Simulation summary

PdNiCuIn2 (P3m1), Ag_Pd (next to 4 Cu, 4 In and 3 Ni), 25% Ag
functional: mBEEF
density of states within about 0.4 eV of the Fermi energy: 0.455 states/eV per atom

La6BiSe5 (C2/m)
functional: HSE12s
calculated E_gap: 0.0 eV

ZrTiNbN3 (C2/c), Zr_Nb⁰, 36-atom cell, from the pure elements
functional: HSE06 hybrid DFT
remark: doubtful: it includes the strain energy of another functional's geometry
defect formation enthalpy ΔHf: -1.5 eV

Sc5RuPd4(1 1 0) surface (P4/mmm), 4.6 Å film
functional: r2SCAN meta-GGA
average nearest-neighbour interatomic distance: 2.639 Å
slab thickness between the outermost nuclei: 2.370 Å
minimum distance between any two atoms: 2.580 Å

tantalum arsenide(11-20) surface (P63/mmc), 10.0 Å film
functional: r²SCAN+D3(BJ)-ATM
surface formation energy: 2.0 J/m²

YIr3Al2 (P6/mmm)
functional: PET-OMat-S (machine-learned potential)
modulus of rigidity (Hill average): 85.07 GPa
polycrystalline Young's modulus (Hill): 219.1 GPa
c11: 281.9 GPa
c12: 100.2 GPa
c13: 122.2 GPa
c33: 297.1 GPa

Ca2In(0 1 0) surface (Pnma), 10.6 Å film
functional: r2SCAN meta-GGA
remark: doubtful: it includes the strain energy of another functional's geometry
surface formation energy: 0.7 J/m²

Pb3CdSeTe3 (Amm2), (010) surface, 13.2 Å film
functional: DFT (PBEsol)
remark: doubtful: the cell's symmetry or starting geometry may have kept it from a lower structure
electron affinity (EA): 4.5 eV